When an O vacancy capturing one H in amorphous In-Ta-O (In:Ta = 5:1) is calculated with HISS (remark: a learned potential made the glass; not checked against measurements; in r2SCAN it would probably ionise first at some sites), the site-to-site standard deviation of the lowest H hopping barrier, metal-to-metal hops, q = +1 is 0.61 eV and the inter-site standard deviation of the lowest single-step barrier, metal-bound H to hydroxyl, charge +1 is 0.33 eV.
We ran DFT (r2SCAN) on Y-doped InAs (F-43m, 2.8×10²⁰ cm⁻³, 1.56% of In sites substituted) (periodic array of neutral dopants, at the undoped r2SCAN+rVV10 lattice, no spin-orbit coupling) (remark: not checked against measurements) and found that its VBM shift upon doping, with host-core alignment is -0.030 eV, its retained spectral weight at the valence band maximum (VBM) is 98 %, its VBM weight on Y is 1.0 %, its E_C(doped) − E_C(undoped) with the host cores aligned is 0.045 eV, its fraction of spectral weight preserved at the conduction band edge is 97 % and its proportion of the CBM wavefunction residing on Y is 0.3 %.
When an O atom (bonded to 3 In and 1 Ga; 3.95 Å from the defect) at an O vacancy holding two H (charge 0; as two H on metals; the missing O was bonded to 4 In; nearest metals In at 2.2 Å, In at 2.2 Å, In at 2.3 Å, In at 2.4 Å and Ga at 3.7 Å) in indium gallium oxide (amorphous, 2 In per 1 Ga) is calculated with HSE06 on r2SCAN geometries (remark: such values missed their lab check; a learned potential made the glass), the ¹⁷O quadrupolar coupling constant C_Q is -2.23 MHz.
When a C atom (in a molecule with no bond to the surface; bonded to 3 H and N; one of 8 alike) of intact adsorbed Mo(NMe2)4 on α-cristobalite SiO2(101) slab with single (Q3) silanols at a coverage of 4.9 nm⁻² (coverage 0.61 per nm²) is calculated with r2SCAN ΔSCF on r2SCAN+rVV10 geometries (remark: not checked against measurements), the core-level C 1s binding-energy shift relative to C bonded to 3 H and N in gaseous Mo(NMe2)4 is 0.09 eV, the initial-state part of the C 1s shift (relative to C bonded to 3 H and N in gaseous Mo(NMe2)4) is 0.58 eV and the final-state (screening) part of the C 1s shift (relative to C bonded to 3 H and N in gaseous Mo(NMe2)4) is -0.49 eV.
We ran LAK on r2SCAN geometries on an O atom (bonded to 3 In and 1 Ga; 2.67 Å from the defect) at an O vacancy holding one H (charge +1; as H on metal; the missing O was bonded to 2 In and 2 Ga; nearest metals Ga at 1.9 Å, In at 2.3 Å, Ga at 2.5 Å, In at 2.8 Å and Ga at 3.6 Å) in a-In–Ga–Zn–O with cation ratio In:Ga:Zn = 2:3:1 (remark: such values missed their lab check; a learned potential made the glass) and found that its ¹⁷O quadrupolar coupling constant C_Q is -1.54 MHz.
When a F dopant on an O site adjacent to a missing Ga atom in monoclinic Ga2O3 (on the Ga site with 4 O neighbours at a mean 1.84 Å and the O site with 3 Ga neighbours at a mean 1.91 Å, net spin 3 μB at charge +1 and 2 μB at charge 0, in a metastable form at charge 0) is calculated with DD-r2SCAN (remark: the spin is unsure; such values missed their lab check), the PL band width W(0 K) for electron capture by the +1 state is 0.61 eV.
When the reaction Ti(CH3)Cl3* + SiH3* → Ti(CH3)Cl2* + SiH3Cl* on Si/Ti-terminated Ti5Si3(0001) is calculated with r2SCAN+rVV10//rev-vdW-DF2 (remark: this method puts whole depositions too far uphill; run without spin, with rev-vdW-DF2's change with spin added; the program warned about an electronic state), the ΔE_rxn (species adsorbed separately) is -0.41 eV.
We ran r2SCAN+rVV10 on the ligand transfer F* + NbCl5 → Cl* + NbFCl4, which hands Cl to a top La atom (originally bonded to 9 F) on LaF3(0001) (1.33 nm² cell) (remark: this method missed its lab check on barriers; a higher saddle may lie on the way; a lower path may exist) and found that its intrinsic activation energy (relative to the adsorbed reactant) is 0.87 eV, its TS energy relative to separated reactants is -0.90 eV and its backward barrier from the adsorbed product state is 0.19 eV.
When a single Au adatom on 1.5% biaxially tensile-strained Ni(111) is calculated with r2SCAN+rVV10 (remark: this method missed its lab check on metal adatoms), the ΔE_ads from the free atom (negative = exothermic) is -3.629 eV.
When a Ga atom (neighbours O at 1.85, 1.85 and 1.86 Å; H at 1.61 Å; nearest metal In at 3.03 Å; 1.61 Å from the defect) at an O vacancy holding one H (charge +1; as H on metal; the missing O was bonded to 2 Ga and 1 Zn; nearest metals Ga at 1.7 Å, Zn at 2.1 Å, Ga at 2.8 Å, Zn at 2.9 Å and In at 3.4 Å) in a-In–Ga–Zn–O with cation ratio In:Ga:Zn = 2:1:2 is calculated with LAK ΔSCF on r2SCAN geometries (remark: not checked against measurements; a learned potential made the glass; includes a lasting rearrangement of the glass; without the cell's charged background, about 0.2 eV higher per unit of positive charge), the Ga 2p chemical shift in binding energy, referenced to the average of all Ga sites in the defect-free film is 0.51 eV.
When a Ga atom (neighbours O at 1.83, 1.85 and 1.92 Å; H at 1.58 Å; nearest metal Ga at 2.94 Å; 1.58 Å from the defect) at an O vacancy holding one H (charge -1; as H on metal; the missing O was bonded to 1 Ga and 3 Zn; nearest metals Ga at 1.8 Å, Zn at 2.0 Å, Zn at 2.0 Å, Zn at 2.6 Å and In at 3.3 Å) in a-In–Ga–Zn–O with cation ratio In:Ga:Zn = 1:3:6 is calculated with HSE06 ΔSCF on r2SCAN geometries (remark: not checked against measurements; a learned potential made the glass; it may ionize in a larger cell; metals trap two of the electrons, and in HSE06 such forms are almost never as stable as charge +1; without the cell's charged background, about 0.2 eV higher per unit of positive charge), the Ga 2p chemical shift in binding energy, referenced to the average of all Ga sites in the defect-free film is 0.04 eV.
When a C atom (bonded to 2 O and C) of intact adsorbed acetic acid on pristine Cu2O (111) facet (coverage 0.81 per nm²) is calculated with HSE06 ΔSCF on r2SCAN+rVV10 geometries (remark: not checked against measurements; another termination may be more stable; the surface is metastable, as it has a lower form; includes a rearrangement of the slab; less sure, as electrons probably drifted into a level that the hole pulls down), the ΔBE(C 1s) vs. C bonded to 2 O and C in AcOH(g) is -1.38 eV.
We ran DFT-PBEsol on Mn_3 cluster on the clean MgO(100) surface (lowest form found, unreacted with the surface) (remark: the same calculation in r2SCAN+rVV10 missed its lab check) and found that its binding energy per atom relative to isolated adatoms (positive = bound) is 0.74 eV, its binding energy of one atom to the rest of the adsorbed cluster, relative to an isolated adatom (positive if bound) is 1.43 eV and its per-atom atomisation energy of the adsorbed cluster into gas-phase atoms, leaving the clean slab is 1.79 eV.
We ran hybrid DFT (HSE06) on an Al dopant on a Ga site adjacent to a Zn dopant on a Ga site in GaN (charge 0, spin 1/2, about C1 symmetry, nucleus: Ga with 4 N at 1.93 to 1.96 Å, 1.95 Å from the atom with the most spin, the highest in isotropic coupling's size of 3 such) (remark: the isotropic part lacks core polarization) and found that its ⁶⁹Ga isotropic hyperfine coupling is -89.9 MHz and its b(⁶⁹Ga) (axial hf term, A∥ = a + 2b) is 1.50 MHz.
We ran RPBE//rev-vdW-DF2 on BH3* dissociation to BH2* + H* on N(CH3)2/Mo(110) with 2.7 N(CH3)2 species/nm² (1.12 nm² cell) (remark: not checked against measurements) and found that its ΔE_rxn (species adsorbed separately) is -0.27 eV.
When an In atom (with a share of the trapped electrons; neighbours O at 2.15, 2.17, 2.25 and 2.30 Å; nearest metal Ga at 2.76 Å; 2.13 Å from the defect) at an O vacancy with one H 3.9 Å away (charge -1; as H on metal; the missing O was bonded to 2 Ga and 1 Zn; the metals nearest to the vacant site are Ga at 1.3 Å, Ga at 2.1 Å, In at 2.1 Å, Ga at 3.3 Å and Ga at 3.4 Å) in a-In–Ga–Zn–O with cation ratio In:Ga:Zn = 1:2:1 is calculated with HSE06 on r2SCAN geometries (remark: such values missed their lab check, which had only other elements; a learned potential made the glass; metals trap two of the electrons, and in HSE06 such forms are almost never as stable as charge +1), the nuclear quadrupole interaction constant C_Q(¹¹⁵In) is 407 MHz and the asymmetry η_Q of the quadrupole coupling tensor is 0.82.
We ran ωB97M-V//r2SCAN+rVV10 on the reaction Hf(C2H5)2* + 2 F* → Hf vacancy + HfF2(C2H5)2(g) at a top Hf atom (originally bonded to 6 F) on HfF4(-111) (1.78 nm² cell) (remark: not checked against measurements) and found that its desorption energy of the etching product is 3.04 eV.
We ran RPBE on r2SCAN geometries on Re migration by the vacancy mechanism in NiAl (Pm-3m) (on Al's site, paired with a vacancy of Al) (remark: not checked against measurements; an upper bound; activation energies built on it missed their lab check) and found that its 3D migration barrier is 1.91 eV and its highest transition-state energy among the impurity hops, referenced to the ground-state impurity–vacancy complex is 1.47 eV.
When gaseous AlCl3(PH3) (name: trichloro(phosphine)aluminium) is calculated with binary-encounter-Bethe (BEB) theory on G0W0 levels//ωB97X-D3(BJ) (remark: not checked against measurements), the total electron-impact ionization cross section at 12 eV is 0.225 Å², the total electron-impact ionization cross section at 15 eV is 2.63 Å², the total electron-impact ionization cross section at 20 eV is 7.16 Å², the total electron-impact ionization cross section at 30 eV is 13.1 Å², the total electron-impact ionization cross section at 50 eV is 17.3 Å² and the total electron-impact ionization cross section at 70 eV is 17.7 Å².
We ran r2SCAN+rVV10 on Ga-doped rutile TiO2 with 2 Ga replacing Ti and 1 O vacancy per 8 formula units (lowest arrangement found, (110) film clamped to the lattice of RuO2, space group P1) (remark: not checked against measurements; for one orientation of the dopants; the film keeps a shear from its dopants' order) and found that its in-plane strain ε_∥ applied via the basal lattice parameter (> 0 for tension) is -2.50 % and its in-plane film strain due to the mismatch in c (positive if tensile) is 4.45 %.
When a vanadium dopant on a Si site in sinoite (Si2N2O) (in its lowest form at each charge) is calculated with DFT (r2SCAN) (remark: the supercell may bias an open shell's anisotropy; not checked against measurements), the lowest principal value of the defect elastic dipole, q = -1, Fermi energy at the valence-band maximum (expansion positive) is 6.8 eV, the intermediate principal value of the elastic dipole tensor (positive = expansive) for charge state -1, Fermi level at the VBM is 11.1 eV and the maximum principal elastic dipole, charge -1, E_F − E_VBM = 0 (positive for expansion) is 15.2 eV.
We ran hybrid DFT (HSE06) on a Te dopant on an O site in monoclinic ZrO2 (#14) (charge +1, spin 1/2, on the O site with 3 Zr at a mean 2.09 Å, about C1 symmetry, nucleus: O with 3 Zr at 2.05 to 2.18 Å, 3.24 Å from the atom with the most spin) (remark: this charge is never the stable one) and found that its local p-channel spin population (PAW-sphere projection) is 0.012 electrons.
We ran hybrid DFT (HSE06) on a Mg dopant on an Al site adjacent to H at an interstitial site in AlN (charge +1, spin 1/2, about Cs symmetry, nucleus: Al with 4 N at 1.87 to 1.91 Å, 1.91 Å from the atom with the most spin) (remark: the isotropic part lacks core polarization) and found that its principal ²⁷Al hyperfine coupling of smallest magnitude is -24.3 MHz, its ²⁷Al principal hyperfine constant A_ii (middle in magnitude) is -28.8 MHz and its largest-magnitude principal value of the ²⁷Al hyperfine tensor is -30.0 MHz.
When a Si dopant on an Al site adjacent to H at an interstitial site in alpha-Al2O3 (net spin 1 μB at charge +1 and 0 μB at charge 0, in a metastable form at charge +1) is calculated with DD-r2SCAN (remark: one charge is never the lowest (negative U)), the trap level E_t − E_v (+1/0) is 5.17 eV and the trap depth E_c − E_t (+1/0) is 4.98 eV.
When those unreacted Si-H bonds that were held in place (14 per cell) around the step Cl* + H* → HCl(g) (with both atoms from the first of two neighbouring top atoms that aren't dimerised (SiH-Cl and SiH-H); each site atom also has an outer H) on H/Si(001)-(2×1) (fully covered apart from the reacting sites) (2.4 nm² cell) is calculated with finite-field PBEsol (remark: not checked against measurements; each bond is taken as a local mode), the summed IR stretch intensity (before the step, E ⊥ surface) is 167 km/mol.
When C on Si's site near the interface of SiO2 on Si0.75Ge0.25(001) strained to Si (1.1 Å into the amorphous SiO2 from interface 1, at a site bonded to 4 O, Fermi level at the VBM of Si0.75Ge0.25, against graphite and Si) is calculated with HISS (remark: one site in one model; not checked against measurements), the defect formation energy in charge state 0 is 7.63 eV.
We ran RPBE on r2SCAN geometries on vacancy-assisted Bi migration in Al2Au (#225) (on Al's site, paired with a vacancy of Al, rich limits set by the pure elements or spontaneous vacancies, ignoring other compounds) (remark: the same calculation in r2SCAN missed its lab check; an upper bound; diffusion in real samples may be far faster) and found that its activation energy of diffusion with equilibrium vacancies, Au-rich is 1.11 eV and its activation energy of diffusion with equilibrium vacancies, Al-rich is 1.74 eV.
We ran DD-PBE0 on HSE06 geometries on a Hf dopant on a Ga site in GaP (charge 0, spin 1/2, about D2 symmetry, nucleus: P with 3 Ga at 2.35 to 2.36 Å and 1 Hf at 2.49 Å, 2.49 Å from the atom with the most spin, mean of 4 alike) (remark: the isotropic part lacks core polarization) and found that its isotropic hfcc a(³¹P) is -41.2 MHz and its b(³¹P) (A∥ = a + 2b) is 1.41 MHz.
When a Cl atom (in Cl2OW; bonded to W) of reacted WOCl4 (split into Cl2OW (on Co and Si), Cl (on Si) and Cl (on Co and Si)) on clean Si-Co-Si trilayer-terminated CoSi2(111) (coverage 0.91 per nm²) is calculated with PBEsol ΔSCF on r2SCAN+rVV10 geometries (remark: not checked against measurements; other products may be lower), the Cl 2p3/2 BE shift (after adding the work function of the surface without adsorbates, reference: Cl attached to W in WOCl4 vapor) is -2.80 eV.
We ran rev-vdW-DF2 on interstitial N beneath the Si-terminated C49-TiSi2(021) surface (axes a < c < b, the most weakly bound atom of an adsorbed layer of 9.8 N atoms/nm² (8 per cell), with the others left on the surface, most stable site 2.37 to 4.73 Å deep) (remark: the real surface would probably be partly covered by its own adatoms; the layer reconstructs the surface, and other reconstructions may be lower) and found that its maximal host-lattice displacement u_max produced jointly by all N atoms in the cell is 1.21 Å and its E_strain of the host lattice (whole cell, due to all N atoms) is 5.92 eV.
We ran DFT-PBEsol on the band of the antisymmetric C-H stretch of CH2 bonded to two C (mixed with the antisymmetric C-H stretch of CH3 bonded to C; one mode per cell) at the reacting site after the step N-H* + Si(nPr)(OMe)3 → N-Si(nPr)(OMe)2* + MeOH on β-Si3N4(0001) with 6.0 NH2 and 6.0 NH per nm² (1.5 nm² cell) (remark: not checked against measurements; the product may have lower forms; rough, from few k-points) and found that its absolute IR intensity A per cell (E ∥ surface, both directions summed) is 1.7 km/mol.
We ran DFT (r2SCAN) on N diffusing interstitially in TaSi2 (#180) (at the highest saddle for diffusion within the (001) plane, N next to 1 Si and 2 Ta) and found that its q_Bader(N) is -1.84 e and its QTAIM atomic basin volume of N is 10.3 Å^3.